Calculated properties

Fe$_2$CuGa (P4/mmm) / r²SCAN / ε$_2$^inter(0.5 eV) 43 / ε$_2$^inter(0.75 eV) 33 / ε$_2$^inter(1 eV) 28 / ε$_2$^inter(1.25 eV) 24 / ε$_2$^inter(1.5 eV) 19 / ε$_2$^inter(2 eV) 16
Sr$_2$Cu(SeO$_3$)$_2$Cl$_2$ (P2$_1$/c) / r²SCAN / volume per atom 16.3 A^3/atom